| compound | space group | case | functional | remark | result |
|---|---|---|---|---|---|
| PdBa2PH(010) surface | P2_1/m, #11 | 8.8 Å film | DFT (r2SCAN) | - | calculated smallest direct gap 1.269 eV |
| CoNiSi2 | P21 | (100) surface, 8.8 Å film | DFT (r2SCAN) | - | D(E) averaged from about 0.2 eV below to about 0.2 eV above EF 0.625 states/eV per atom |
| AlGa6N2P5 | Cm, #8 | tin atom occupying a gallium lattice site (site 3 of 6), 1 in 12 | hybrid DFT (HSE06) | - | calculated largest energy gap near the Fermi level 1.475 eV; calculated highest occupied to lowest unoccupied eigenvalue gap 0.000 eV |
| Be3Ba3AsP2H3 | R3, #146 | - | revTPSS | - | ΔEf -0.76 eV per atom |
| InGa5Sb6 (indium gallium antimonide) | R3, #146 | neutral gallium interstitial, 24-atom cell, from the pure elements | SCAN+rVV10 | doubtful: it includes the strain energy of another functional's geometry | defect formation energy 1.40 eV |
| MgLu2TiO6 (magnesium lutetium titanium oxide) | R-3, #148 | (11-20) slab, 10.9 Å film | r²SCAN+rVV10 | - | EA 2.70 eV |
| ordered Ta0.25Nb0.75Al3 | P2/m, #10 | neutral tantalum antisite on the aluminum site (site 3 of 6), 32-atom cell, from the pure elements | BEEF-vdW | doubtful: it includes the strain energy of another functional's geometry | defect formation energy 1.85 eV |
| Mg-Sc-Ni compound Mg4Sc5Ni | P4/mmm, #123 | (101) slab, 12.6 Å film | hybrid DFT (HSE06) | - | workfunction 3.38 eV |
| MoW2S4Te2 | - | neutral tellurium antisite on the sulfur site (site 4 of 4) in a sheet, 27-atom cell | vdW-DF3-opt2 | doubtful | EA 3.61 eV |
| TaGdNaKO5(100) surface | P4/nmm, #129 | 5.6 Å film | hybrid DFT (HSE06) | - | magnetic moment 0.78 μB per atom |
| Li-Ni-In compound Li2NiIn | F-43m, #216 | cobalt atom occupying a nickel lattice site, 25% Co | DFT (PBEsol) | - | D(E) averaged from about 0.4 eV below to about 0.4 eV above EF 0.523 states/eV per atom; degree of spin polarisation around EF -7.43 %; total spin magnetic moment of the cell 0.637 μB; largest single-site spin moment (m_max) 0.826 μB |
| Au-Ag-Sn compound Au4Ag3Sn2 | C2/m, #12 | (100) slab, 17.5 Å film | SG4 | doubtful: it includes the strain energy of another functional's geometry | surface energy γ 0.89 J/m2 |